Hf3TaTi4 (P4/mmm) (on the lattice of Hf3TaMn4) was studied in PBEsol, where its density of states within about 0.2 eV of the Fermi level equals 1.369 states/eV per atom. Within PBEsol, Ba4SiGe3 (Cm) (-0.8% uniaxial strain along [010]) is found to have a density of states within about 0.2 eV of the Fermi level of 0.361 states/eV per atom, an energy relative to the unstrained cell of 0.411 meV/atom and a uniaxial stress, positive in tension of -0.503 GPa. Within AM05, Sc2CoAl4Ge2 (I4/mmm) is found to have a density of states within about 0.2 eV of the Fermi level of 0.265 states/eV per atom. CaAg2Ge2 (I4/mmm) was studied in r2SCAN, where its density of states within about 0.2 eV of the Fermi level equals 0.282 states/eV per atom. Within HSE06, rock-salt mercuric sulfide is found to have a density of states within about 0.2 eV of the Fermi level of 0.340 states/eV per atom, a mean Fermi velocity of 4.983 10⁵ m/s, an elastic constant C11 of 90.33 GPa, an elastic constant C12 of 73.18 GPa and an elastic constant C44 of 27.96 GPa. Zr3GaN (Cmcm) (+1% uniaxial strain along [001]) was studied in AM05, where its density of states within about 0.2 eV of the Fermi level equals 0.594 states/eV per atom. Within OFR2, Pd3Ga (P6_3/mmc) (on the lattice of Pd3Al) is found to have a density of states within about 0.2 eV of the Fermi level of 0.867 states/eV per atom. Mn4Fe4Co (I4/mmm) was studied in PBEsol, where its density of states within about 0.2 eV of the Fermi level equals 1.199 states/eV per atom, its spin polarisation near the Fermi level equals 30.09 % and its largest spin moment on one atom equals 2.011 μB. Within HSE06, Ru4Ir5 (I4/mmm) is found to have a density of states within about 0.2 eV of the Fermi level of 0.691 states/eV per atom, a shear modulus (Hill average) of 267.1 GPa, a Young's modulus (Hill average) of 650.4 GPa, an elastic constant C11 of 764.9 GPa, an elastic constant C12 of 141.6 GPa and an elastic constant C13 of 246.2 GPa. MnCo2Pd5 (Cmmm) was studied in r2SCAN, where its density of states within about 0.2 eV of the Fermi level equals 0.767 states/eV per atom, its spin polarisation near the Fermi level equals -58.63 % and its largest spin moment on one atom equals 3.944 μB. Within PBEsol+D3(BJ), Sr4CaZn (P4/mmm) (-3.6% biaxial strain in the (001) plane, other dimensions held) is found to have a density of states within about 0.2 eV of the Fermi level of 1.116 states/eV per atom. Sc4RuAg3 (P4/mmm) was studied in revTPSS, where its density of states within about 0.2 eV of the Fermi level equals 0.762 states/eV per atom. Within HSE12s, rock-salt mercury oxide (Fm-3m) (at 12 GPa) is found to have a density of states within about 0.2 eV of the Fermi level of 0.201 states/eV per atom and a mean Fermi velocity of 3.664 10⁵ m/s. CaYAu2Sn2 (P-3m1) was studied in r2SCAN+D3(BJ), where its density of states within about 0.2 eV of the Fermi level equals 0.431 states/eV per atom. beta-hafnium was studied in BEEF-vdW, where its density of states within about 0.2 eV of the Fermi level equals 1.933 states/eV per atom and its mean Fermi velocity equals 3.847 10⁵ m/s. TiPtNiCd (I-4m2) was studied in BEEF-vdW, where its density of states within about 0.2 eV of the Fermi level equals 0.786 states/eV per atom and its mean Fermi velocity equals 1.694 10⁵ m/s. 1T-niobium diselenide was studied in MS-PBEl, where its density of states within about 0.2 eV of the Fermi level equals 0.588 states/eV per atom and its mean Fermi velocity equals 4.682 10⁵ m/s. IrCoAl2 (P4/mmm) (+1% biaxial strain in the (001) plane) was studied in MS1, where its density of states within about 0.2 eV of the Fermi level equals 0.217 states/eV per atom, its mean Fermi velocity equals 6.056 10⁵ m/s, its spin polarisation near the Fermi level equals 32.04 %, its largest spin moment on one atom equals 0.629 μB, its energy relative to the unstrained cell equals 3.103 meV/atom and its mean in-plane stress, positive in tension equals 4.098 GPa. Within PBEsol, CeAu2Ga2 (I4/mmm) (remark: doubtful) is found to have a density of states within about 0.2 eV of the Fermi level of 1.754 states/eV per atom. Within LDA, Fe6Si (R-3m) (at 2.5 GPa) is found to have a density of states within about 0.2 eV of the Fermi level of 0.887 states/eV per atom, a spin polarisation near the Fermi level of 45.57 % and a largest spin moment on one atom of 2.274 μB. Within PBEsol+SOC, MnPt4Ni5 (P4/m) (remark: doubtful) is found to have a density of states within about 0.2 eV of the Fermi level of 1.458 states/eV per atom, a largest spin moment on one atom of 3.272 μB and a largest orbital moment on one atom, in size of 0.078 μB. Within vdW-DF3-opt2, BaLaTi2O5 (P4/mmm) is found to have a density of states within about 0.2 eV of the Fermi level of 0.383 states/eV per atom. ReRuFeAl (F-43m) (on the lattice of MnRuFeAl) was studied in PBEsol, where its density of states within about 0.2 eV of the Fermi level equals 0.940 states/eV per atom, its mean Fermi velocity equals 2.259 10⁵ m/s, its spin polarisation near the Fermi level equals 70.27 %, its shear modulus (Hill average) equals 54.65 GPa, its Young's modulus (Hill average) equals 156.4 GPa and its elastic constant C12 equals 373.9 GPa. VSnS2Se2 (C2/m) was studied in rev-vdW-DF2, where its density of states within about 0.2 eV of the Fermi level equals 0.483 states/eV per atom, its spin polarisation near the Fermi level equals 22.84 % and its largest spin moment on one atom equals 0.564 μB.